[r2SCAN+U+rVV10] MgCu2O4 in I41/amd, (001)-oriented surface (remark: may be polar): surface formation energy = 1.17 J/m2
[GGA-PBEsol] AlTb16P15 in Im-3m, (310)-oriented surface: surface formation energy = 1.12 J/m2
[r2SCAN+rVV10] CoHo3O6 in Cmc21: D_calc = 8.39 g cm⁻³, energy relative to the most stable decomposition products = 54 meV/atom
[r²SCAN] HfSr2O4 in P42/ncm, neutral Hf monovacancy (VHf), Hf-rich conditions: energy of formation = 16.25 eV
[r2SCAN+U] CaMnP2O7 in P-1: elongation of the equilibrium crystal shape = 1.082, flatness of the crystal's equilibrium form = 1.52, fraction of the Wulff shape covered by the predominant {hkl} family = 28 %, Wulff-averaged surface energy = 0.54 J/m2, formation energy at a particle size of 5 nm = -2.727 eV per atom, degree of sphericity of the equilibrium crystal habit = 0.84
[r²SCAN] GaBF4 in I-42m: D_calc = 2.83 g cm⁻³, energy relative to the most stable decomposition products = 29 meV/atom, cohesive energy per atom = 4.71 eV per atom
[HSE06+D3] AlCdAgTe3 in Cm: formation energy from the elements = -0.39 eV per atom
[r2SCANh] Be7PbSn8As16 in I-4: calculated energy band gap = 0.00 eV
[r2SCAN+D4] YSbSe3 in P21/m: surface selenium vacancy formation energy = 2.40 eV
[HSE] Ca8Mn8AlSi7O32 in P1: mean atomic volume = 12.8 A^3/atom
[r²SCAN] Al4ZrC4 in P-3m1, He at an interstitial site (He_i): change in the cell's net magnetic moment due to a single helium interstitial = 0.00 Bohr magnetons
[r2SCAN, against HSE06's band edges] Al5Bi3O12 in Ia-3d, Bi-site Pt (PtBi): donor level below the CBM = 3.53 eV, acceptor transition level relative to the valence band maximum = 1.05 eV, depth of the defect's deepest level from the nearer band edge = 1.41 eV
[r²SCAN] TiRhSi in Pnma: bulk modulus B0 = 202 GPa
[r²SCAN] ordered BeGeAs1.5P0.5 in C2, (31-1)-oriented surface (remark: may be polar): surface formation energy = 1.07 J/m2
[r2SCAN+rVV10] ordered Ta0.5Nb0.5 in Cmmm: net spin moment = 0.00 μ_B/atom
[r²SCAN] AgPt5Si in P4/mmm: mean atomic volume = 15.6 A^3/atom
[r²SCAN] InHg2AgS4 in Cm: bulk modulus B0 = 55 GPa
[r²SCAN] IrLa2O6 in P212121: D_calc = 7.11 g cm⁻³, energy relative to the most stable decomposition products = 15 meV/atom, cohesive energy per atom = 6.02 eV per atom
[r2SCAN+rVV10] TcZn3Cd8Te12 in P1: D_calc = 5.76 g cm⁻³, energy relative to the most stable decomposition products = 96 meV/atom, cohesive energy per atom = 2.58 eV per atom
[r²SCAN] Zn2IrCe in Cmcm, (111)-oriented surface: surface formation energy = 1.35 J/m2
[derived from HSE06, and from the study of self-trapping (r2SCAN, with the carrier's self-interaction removed), with any spin-orbit correction] GaOF in P41212: calculated bandgap with any SOC correction, minus the depth of the hole polaron level = 2.35 eV
[a fit to the RPA's screening (on r2SCAN's bands)] In3PS3 in Pmn21: inverse screening length = 1.20 Å⁻¹
[r²SCAN] Tc2Ac5O12 in C2/m: formation energy from the elements = -3.04 eV per atom
[r²SCAN] Gd3CuO6 in P-1: D_calc = 7.85 g cm⁻³, energy relative to the most stable decomposition products = 14 meV/atom, cohesive energy per atom = 6.27 eV per atom
[r²SCAN] Hf5Tl2N3 in R-3m, (01-12)-oriented surface: surface formation energy = 1.50 J/m2
[r²SCAN] AlZr3N in Cmcm: fully quasi-harmonic mean linear thermal expansivity at T = 300 K computed with r2SCAN = 6.7 ppm/°C, percentage of the positive CTE contribution offset by negative-Grüneisen modes at 300 K (r2SCAN) = 0.00 %
[r²SCAN] Nb5Ni4P4 in I4/m, face: (3 0 1), rich: P: minimum surface energy among (301) terminations at the P-rich end of the chemical potential range = 1.86 J/m2
[HSE] ordered ZnSn0.5Ge0.5N2 in Pmn21: smallest HSE06 direct gap between the first and second conduction bands near the band edge (up to 5 eV) = 2.21 eV
[r²SCAN] InMg3La4 in Im-3m: formation energy from the elements = -0.27 eV per atom
[r2SCAN, against HSE06's band edges] β-TaON in P21/c, N self-interstitial (N_i): donor level below the CBM = 1.32 eV, acceptor transition level relative to the valence band maximum = 1.80 eV, depth of the defect's deepest level from the nearer band edge = 1.32 eV
[r2SCAN+rVV10] Al2Zn3Te6 in R3: D_calc = 5.15 g cm⁻³, energy relative to the most stable decomposition products = 19 meV/atom, cohesive energy per atom = 3.03 eV per atom
[HSE] 8H-ZnS in P63mc: calculated energy band gap = 3.44 eV [measured: band gap = 3.83 eV (8H)]